Computed values

At the PBEsol level, monoclinic Ti₂Nb₃TaC₆(100) surface (space group C2/m, #12) (9.3 Å thick film) shows an E_vac − EF of 3.91 eV.
According to r2SCAN, monoclinic Ni₅Pt₂Co₂ (space group C2/m, #12) has a volume per atom of 11.8 Å³/atom.